Computed values

G0W0@ωB97X-D3(BJ)//ωB97X-D3(BJ) predicts that gaseous SiF3(OiPr) (name: trifluoro(isopropoxy)silane) (remark: not checked against measurements) has a binding energy of the occupied level numbered 16 from the HOMO, degenerate sets counted once of 20.8 eV, a binding energy of the occupied level numbered 17 from the HOMO, degenerate sets counted once of 23.1 eV, a binding energy of the occupied level numbered 18 from the HOMO, degenerate sets counted once of 25.5 eV, a binding energy of the occupied level numbered 19 from the HOMO, degenerate sets counted once of 32.2 eV, a binding energy of the occupied level numbered 20 from the HOMO, degenerate sets counted once of 37.8 eV and a binding energy of the occupied level numbered 21 from the HOMO, degenerate sets counted once of 38.6 eV. G0W0@ωB97X-D3(BJ)//ωB97X-D3(BJ) gives gaseous 4-FC6H4NH2 (name: 4-fluoroaniline) (remark: not checked against measurements) a binding energy of the occupied level numbered 16 from the HOMO, degenerate sets counted once of 20.5 eV, a binding energy of the occupied level numbered 17 from the HOMO, degenerate sets counted once of 23.2 eV, a binding energy of the occupied level numbered 18 from the HOMO, degenerate sets counted once of 23.8 eV, a binding energy of the occupied level numbered 19 from the HOMO, degenerate sets counted once of 26.3 eV, a binding energy of the occupied level numbered 20 from the HOMO, degenerate sets counted once of 28.7 eV and a binding energy of the occupied level numbered 21 from the HOMO, degenerate sets counted once of 37.5 eV.